Calculations on the gas-phase ligand exchange TiI4 + Al(CH3)2Cl → TiClI3 + Al(CH3)2I with collision-limit rate theory on r2SCAN-D4//ωB97X-D3(BJ) (remark: not checked against measurements; no saddle was found, and the real rate may be far lower) yield an upper bound on log10 k_HPL at 100 °C (k in cm³/molecule/s) of -9.7, an upper bound on log10 k_HPL at 200 °C (k in cm³/molecule/s) of -9.7, an upper bound on log10 k_HPL at 300 °C (k in cm³/molecule/s) of -9.6 and an upper bound on log10 k_HPL at 400 °C (k in cm³/molecule/s) of -9.6.
With collision-limit rate theory on r2SCAN-D4//ωB97X-D3(BJ), we obtain for the gas-phase ligand exchange NbCl5 + AlI3 → NbCl4I + AlClI2 (remark: not checked against measurements; no saddle was found, and the real rate may be far lower) an upper bound on log10 k_HPL at 100 °C (k in cm³/molecule/s) of -9.8, an upper bound on log10 k_HPL at 200 °C (k in cm³/molecule/s) of -9.7, an upper bound on log10 k_HPL at 300 °C (k in cm³/molecule/s) of -9.7 and an upper bound on log10 k_HPL at 400 °C (k in cm³/molecule/s) of -9.7.
Calculations on the reaction of ScCl₃ with HI to form ScCl₂I and HCl in the gas phase with collision-limit rate theory on ωB97M-V//ωB97X-D3(BJ) (remark: this method missed its lab check on rates; no saddle was found, and the real rate may be far lower) yield an upper bound on log10 k_HPL at 100 °C (k in cm³/molecule/s) of -11.0, an upper bound on log10 k_HPL at 200 °C (k in cm³/molecule/s) of -10.6, an upper bound on log10 k_HPL at 300 °C (k in cm³/molecule/s) of -10.3 and an upper bound on log10 k_HPL at 400 °C (k in cm³/molecule/s) of -10.2.
Calculations on the homogeneous gas reaction MoOCl₄ + SiH₃ → MoOCl₃ + SiH₃Cl (abstraction route) with collision theory for hard spheres 5 Å across (remark: not checked against measurements; no saddle was found, and the real rate may be far lower; one step's saddle wasn't found in DFT) yield an upper bound on log10 k_HPL at 100 °C (k in cm³/molecule/s) of -9.4, an upper bound on log10 k_HPL at 200 °C (k in cm³/molecule/s) of -9.3, an upper bound on log10 k_HPL at 300 °C (k in cm³/molecule/s) of -9.3 and an upper bound on log10 k_HPL at 400 °C (k in cm³/molecule/s) of -9.2.